First-principles data

r²SCAN predicts that LiCuIn4 [I4/mcm] has a bulk modulus B_0 of 50 GPa. r²SCAN+U predicts that cubic CsMnF3 has a bulk modulus B_0 of 68 GPa. r²SCAN+U gives monoclinic Ca3Ni4V(SO4)8 [No. 12] a bulk modulus B_0 of 74 GPa. r²SCAN predicts that triclinic RuZn8Ge7As12P4 [No. 1] has a bulk modulus B_0 of 75 GPa.